Computed values

[optPBE-vdW] TlAgMnSnI6 (space group R3): formation energy = -0.70 eV per atom
[revTPSS] Cr2B (space group I4/mcm, no. 140), [001] axis strained uniaxially by +2%: optical reflectivity at a wavelength of 589 nm = 59.27 %, real part of the complex refractive index at 589 nm = 3.605, imaginary part of the refractive index at 589 nm = 3.768, real part of the complex refractive index at 193 nm = 1.289, imaginary part of the refractive index at 193 nm = 2.401
[PBEsol] Rh7In (space group Fm-3m, no. 225): V/N = 14.1 Å3/atom
[PBEsol] MgHg3TeSe3 (space group Cm, no. 8): a-axis lattice constant = 16.18 Å, length of lattice vector b = 4.392 Å, c = 7.573 Å, density = 6.915 g/cm3, nearest-neighbor distance averaged over all atoms = 2.650 Å, β angle of the conventional unit cell = 117.9 degrees
[SevenNet-0 (machine-learned potential)] Ir7Ni3 (space group C2/m): formation energy = 0.02 eV per atom
[r2SCAN] PdSn3P4 (space group Pmm2): density = 4.975 g/cm3, nearest-neighbor distance averaged over all atoms = 2.443 Å
[mBEEF] TaAu (space group P4/mmm, no. 123): electronic density of states near the Fermi level (within about 0.2 eV) = 0.609 states/eV per atom, average electron speed at the Fermi level = 6.712 10⁵ m/s
[SOGGA] Ta4As5 (space group I4/m) (remark: doubtful: it includes the strain energy of another functional's geometry): formation energy = -0.26 eV per atom